DFT results

Calculations on the reaction Ru(chd)(CO)2* → Ru(CO)2* + chd* on Ru(10-11) (chd: 1,3-cyclohexadiene) with harmonic transition-state theory on r2SCAN+rVV10//rev-vdW-DF2 (remark: the same calculation in rev-vdW-DF2 missed its lab check on barriers; only an estimate, as no saddle converged) yield a log10 of the forward rate constant in s⁻¹ (200 °C) of 6.3, a log10 of the forward rate constant in s⁻¹ (300 °C) of 7.6, a log10 of the forward rate constant in s⁻¹ (400 °C) of 8.6 and a log10 of the backward rate constant in s⁻¹ (300 °C, per site at unit coverages) of 1.1.

With harmonic transition-state theory on r2SCAN+rVV10//rev-vdW-DF2, we obtain for the reaction CHNCH* → CHNC* + H* on Ir(111) (remark: the same calculation in rev-vdW-DF2 missed its lab check on barriers) a log10 of the forward rate constant in s⁻¹ (200 °C) of 7.9, a log10 of the forward rate constant in s⁻¹ (300 °C) of 8.8, a log10 of the forward rate constant in s⁻¹ (400 °C) of 9.5 and a log10 of the backward rate constant in s⁻¹ (300 °C, per site at unit coverages) of 7.2.

Calculations on the reaction Al(CH3)3Cl* → Al(CH3)3* + Cl* on Rh(111) with harmonic transition-state theory on r2SCAN+rVV10//rev-vdW-DF2 (remark: the same calculation in rev-vdW-DF2 missed its lab check on barriers; a pose with a barely broken bond is lower; an earlier saddle may be higher; the saddle is mainly another motion than the bond's breaking; the slab's lower magnetic state isn't used; further bonds break past the saddle) yield a log10 of the forward rate constant in s⁻¹ (200 °C) of 9.7, a log10 of the forward rate constant in s⁻¹ (300 °C) of 10.3 and a log10 of the forward rate constant in s⁻¹ (400 °C) of 10.7.

With harmonic transition-state theory on RPBE//rev-vdW-DF2, we obtain for the elementary step HCOOH* → HCOO* + H* on Mo(110) precovered with 2.3 cyclopentadienyl groups per nm² (lateral cell area: 1.75 nm²) a log10 of the forward rate constant in s⁻¹ (200 °C) of 8.4, a log10 of the forward rate constant in s⁻¹ (300 °C) of 9.2, a log10 of the forward rate constant in s⁻¹ (400 °C) of 9.7 and a log10 of the backward rate constant in s⁻¹ (300 °C, per site at unit coverages) of -1.6.